Nb2W3Sn (Cmmm) | r²SCAN | ΔH_f: 0.18 eV/atom
Pb5HgS3Te3 (P3m1) | SevenNet-l3i5 (machine-learned potential) | ΔH_f: -0.38 eV/atom
In6AlN3As4 (R3m) | GGA-PBEsol | ΔH_f: 0.14 eV/atom
ZrMnO4 (P21/c) | r²SCAN | ΔH_f: -2.82 eV/atom
Cs2K2ZrSe4 (C222) | r²SCAN | ΔH_f: -1.46 eV/atom
NaTi2O4 (Fd-3m) | r²SCAN | ΔH_f: -3.04 eV/atom
Mo2CrN (P63/mmc) | AM05 (remark: doubtful: it includes the strain energy of another functional's geometry) | ΔH_f: 0.10 eV/atom
HfNiGe (Pnma) | PET-OMat-S (machine-learned potential) | ΔH_f: -0.72 eV/atom
Cs2Cu2HfSe4 (P1) | MACE-MPA-0+D3(BJ) (machine-learned potential) | ΔH_f: -0.88 eV/atom
Ag2ScInS4 (P2221) | HSE | ΔH_f: -0.91 eV/atom
Hg6S5Te (C2) | r²SCAN | ΔH_f: -0.21 eV/atom
Mo6SnSi (P4/mmm) | GGA-PBEsol | ΔH_f: 0.07 eV/atom
HgCd6Te7 (I-4m2) | optB88-vdW (remark: doubtful: it includes the strain energy of another functional's geometry) | ΔH_f: -0.35 eV/atom
Hf4Zr2InBi2 (Amm2) | LDA | ΔH_f: -0.25 eV/atom
Mo3Pt2NiSi3 (P3m1) | PET-OMat-S (machine-learned potential) | ΔH_f: 0.04 eV/atom
PtNi3Ge2 (P-6m2) | r²SCAN | ΔH_f: -0.19 eV/atom
BaSrAu3Pb4As (Pmm2) | MS-PBEl | ΔH_f: -0.44 eV/atom
C28H32ZnO9 (C2) | r²SCAN+D3(BJ) | ΔH_f: -0.39 eV/atom
Mg4Ir8Al3Si (Pm-3m) | GGA-PBEsol | ΔH_f: -0.64 eV/atom
KIrSe2 (R-3m) | RPA@r²SCAN | ΔH_f: -0.75 eV/atom
Y4PdNi2Zn (R-3m) | MACE-MPA-0 (machine-learned potential) | ΔH_f: -0.49 eV/atom
Sn3Pb2Si (P3m1) | GGA-PBEsol | ΔH_f: 0.22 eV/atom
IrPt8 (I4/mmm) | SCAN+rVV10 (remark: doubtful: it includes the strain energy of another functional's geometry) | ΔH_f: 0.05 eV/atom
FePd6Mn (P4/mmm) | PET-OMat-S (machine-learned potential) | ΔH_f: -0.19 eV/atom